## Rh(111) surface carrying 1.3 adsorbed hydrogen atoms per nm², with no termination before adsorption, surface unit cell of 0.75 nm²
r²SCAN+rVV10 results
remark: from a provisional projection; its electronic state is in doubt; r2SCAN+rVV10's magnetism here may be an artefact
average H-Rh ICOHP for added H at an fcc hollow site bonded to 3 Rh: -1.64 eV
average ICOBI-derived bond order between an added H atom in an fcc hollow and its 3 bonded Rh neighbors: 0.24